Calculations on TlY$_2$RbS$_4$ (P$\bar{6}$m2) with DFT-PBEsol yield an elastic constant C13 of 29.04 GPa, an elastic constant C33 of 87.39 GPa, an elastic constant C44 of 26.38 GPa, a Poisson's ratio (Hill average) of 0.261, a longitudinal speed of sound in a polycrystal of 4.211 km/s and a transverse speed of sound in a polycrystal of 2.396 km/s.
With DFT-PBEsol, we obtain for Rh5CoAl4 (P4/mmm) an elastic constant C13 of 169.0 GPa, an elastic constant C33 of 310.8 GPa, an elastic constant C44 of 128.6 GPa, a largest spin moment on one atom of 2.083 μB, a Poisson's ratio (Hill average) of 0.288 and a longitudinal speed of sound in a polycrystal of 6.430 km/s.
With DFT-PBEsol, we obtain for MgB$_2$S$_4$ (I4/m) an elastic constant C13 of 8.90 GPa, an elastic constant C33 of 175.7 GPa, an elastic constant C44 of 15.47 GPa, a Poisson's ratio (Hill average) of 0.228, a longitudinal speed of sound in a polycrystal of 5.561 km/s and a transverse speed of sound in a polycrystal of 3.300 km/s.
With DFT-PBEsol, we obtain for LuNaPo$_2$ (R$\bar{3}$m) an elastic constant C13 of 17.95 GPa, an elastic constant C33 of 40.88 GPa, an elastic constant C44 of 18.24 GPa, a Poisson's ratio (Hill average) of 0.245, a longitudinal speed of sound in a polycrystal of 2.599 km/s and a transverse speed of sound in a polycrystal of 1.511 km/s.
With DFT-PBEsol, we obtain for Ru$_2$WSi (P4/mmm) an elastic constant C13 of 240.5 GPa, an elastic constant C33 of 447.4 GPa, an elastic constant C44 of 164.0 GPa, a Poisson's ratio (Hill average) of 0.290, a longitudinal speed of sound in a polycrystal of 6.327 km/s and a transverse speed of sound in a polycrystal of 3.442 km/s.
Calculations on PtTi$_2$ (I4/mmm) with DFT-PBEsol yield an elastic constant C13 of 137.1 GPa, an elastic constant C33 of 235.7 GPa, an elastic constant C44 of 104.1 GPa, a Poisson's ratio (Hill average) of 0.305, a longitudinal speed of sound in a polycrystal of 5.215 km/s and a transverse speed of sound in a polycrystal of 2.762 km/s.
With DFT-PBEsol, we obtain for Ni$_3$Pd$_4$Co (P3m1) an elastic constant C13 of 137.7 GPa, an elastic constant C33 of 345.1 GPa, an elastic constant C44 of 55.17 GPa, a largest spin moment on one atom of 1.902 μB, a Poisson's ratio (Hill average) of 0.345 and a longitudinal speed of sound in a polycrystal of 5.348 km/s.
Calculations on NbFeNiGa (I-4m2) with DFT-PBEsol yield an elastic constant C13 of 177.8 GPa, an elastic constant C33 of 294.2 GPa, an elastic constant C44 of 87.30 GPa, a Poisson's ratio (Hill average) of 0.345, a longitudinal speed of sound in a polycrystal of 5.903 km/s and a transverse speed of sound in a polycrystal of 2.868 km/s.
With DFT-PBEsol, we obtain for PdCoV$_2$ (P4/mmm) an elastic constant C13 of 166.5 GPa, an elastic constant C33 of 374.2 GPa, an elastic constant C44 of 130.3 GPa, a Poisson's ratio (Hill average) of 0.321, a longitudinal speed of sound in a polycrystal of 6.373 km/s and a transverse speed of sound in a polycrystal of 3.273 km/s.
With DFT-PBEsol, we obtain for Ti$_2$GeN (R$\bar{3}$m) an elastic constant C13 of 121.3 GPa, an elastic constant C33 of 296.5 GPa, an elastic constant C44 of 42.24 GPa, a Poisson's ratio (Hill average) of 0.358, a longitudinal speed of sound in a polycrystal of 6.415 km/s and a transverse speed of sound in a polycrystal of 3.013 km/s.
With DFT-PBEsol, we obtain for AgBa$_2$LiP$_2$ (P$\bar{6}$m2) an elastic constant C13 of 29.33 GPa, an elastic constant C33 of 74.47 GPa, an elastic constant C44 of 32.72 GPa, a Poisson's ratio (Hill average) of 0.227, a longitudinal speed of sound in a polycrystal of 4.375 km/s and a transverse speed of sound in a polycrystal of 2.600 km/s.
With DFT-PBEsol, we obtain for CoIr$_2$Sc$_3$ (P$\bar{3}$m1) an elastic constant C13 of 110.3 GPa, an elastic constant C33 of 268.3 GPa, an elastic constant C44 of 63.31 GPa, a largest spin moment on one atom of 0.465 μB, a Poisson's ratio (Hill average) of 0.316 and a longitudinal speed of sound in a polycrystal of 5.005 km/s.
Calculations on Y$_2$Cs$_2$S$_3$Te (P3m1) with DFT-PBEsol yield an elastic constant C13 of 24.07 GPa, an elastic constant C33 of 80.63 GPa, an elastic constant C44 of 23.78 GPa, a Poisson's ratio (Hill average) of 0.254, a longitudinal speed of sound in a polycrystal of 3.981 km/s and a transverse speed of sound in a polycrystal of 2.286 km/s.
Calculations on Sr2BiI (R-3m) with DFT-PBEsol yield an elastic constant C13 of 15.21 GPa, an elastic constant C33 of 29.27 GPa, an elastic constant C44 of 14.84 GPa, a Poisson's ratio (Hill average) of 0.255, a longitudinal speed of sound in a polycrystal of 2.751 km/s and a transverse speed of sound in a polycrystal of 1.577 km/s.
Calculations on Co$_7$Mn$_3$ (P4/mmm) with DFT-PBEsol (remark: not the ground state; doubtful) yield an elastic constant C13 of 203.5 GPa, an elastic constant C33 of 394.8 GPa, an elastic constant C44 of 207.3 GPa, a largest spin moment on one atom of 1.638 μB, a Poisson's ratio (Hill average) of 0.261 and a longitudinal speed of sound in a polycrystal of 6.986 km/s.
With DFT-PBEsol, we obtain for AlPdMgBa (R3m) an elastic constant C13 of 22.02 GPa, an elastic constant C33 of 47.06 GPa, an elastic constant C44 of 11.28 GPa, a Poisson's ratio (Hill average) of 0.317, a longitudinal speed of sound in a polycrystal of 3.627 km/s and a transverse speed of sound in a polycrystal of 1.878 km/s.
With DFT-PBEsol, we obtain for Pb$_6$STe$_5$ (P$\bar{3}$m1) an elastic constant C13 of 36.52 GPa, an elastic constant C33 of 66.35 GPa, an elastic constant C44 of 45.70 GPa, a Poisson's ratio (Hill average) of 0.255, a longitudinal speed of sound in a polycrystal of 3.175 km/s and a transverse speed of sound in a polycrystal of 1.821 km/s.
With DFT-PBEsol, we obtain for AuPd$_2$Zr (I4/mmm) an elastic constant C13 of 147.8 GPa, an elastic constant C33 of 272.9 GPa, an elastic constant C44 of 94.20 GPa, a Poisson's ratio (Hill average) of 0.321, a longitudinal speed of sound in a polycrystal of 4.780 km/s and a transverse speed of sound in a polycrystal of 2.453 km/s.
Calculations on ZnAcPO (P4/nmm) with DFT-PBEsol yield an elastic constant C13 of 48.71 GPa, an elastic constant C33 of 100.8 GPa, an elastic constant C44 of 40.30 GPa, a Poisson's ratio (Hill average) of 0.259, a longitudinal speed of sound in a polycrystal of 4.250 km/s and a transverse speed of sound in a polycrystal of 2.422 km/s.
With DFT-PBEsol, we obtain for Cd5Se4Te (I-4) an elastic constant C13 of 43.76 GPa, an elastic constant C33 of 61.30 GPa, an elastic constant C44 of 21.81 GPa, a Poisson's ratio (Hill average) of 0.362, a longitudinal speed of sound in a polycrystal of 3.495 km/s and a transverse speed of sound in a polycrystal of 1.627 km/s.
With DFT-PBEsol, we obtain for CdK$_2$Rb$_2$P$_2$ (R$\bar{3}$m) an elastic constant C13 of 6.70 GPa, an elastic constant C33 of 39.59 GPa, an elastic constant C44 of 5.63 GPa, a Poisson's ratio (Hill average) of 0.288, a longitudinal speed of sound in a polycrystal of 3.143 km/s and a transverse speed of sound in a polycrystal of 1.714 km/s.
Calculations on Cr$_2$GaC (chromium gallium carbide) (R3m) with DFT-PBEsol yield an elastic constant C13 of 131.1 GPa, an elastic constant C33 of 377.7 GPa, an elastic constant C44 of 146.7 GPa, a Poisson's ratio (Hill average) of 0.226, a longitudinal speed of sound in a polycrystal of 7.404 km/s and a transverse speed of sound in a polycrystal of 4.406 km/s.
Calculations on Ni$_3$W (I4/mmm) with DFT-PBEsol yield an elastic constant C13 of 215.8 GPa, an elastic constant C33 of 389.9 GPa, an elastic constant C44 of 159.9 GPa, a Poisson's ratio (Hill average) of 0.321, a longitudinal speed of sound in a polycrystal of 5.734 km/s and a transverse speed of sound in a polycrystal of 2.944 km/s.
With DFT-PBEsol, we obtain for VZr$_2$C (P6$_3$/mmc) an elastic constant C13 of 89.39 GPa, an elastic constant C33 of 176.7 GPa, an elastic constant C44 of 26.37 GPa, a largest spin moment on one atom of 1.104 μB, a Poisson's ratio (Hill average) of 0.367 and a longitudinal speed of sound in a polycrystal of 5.381 km/s.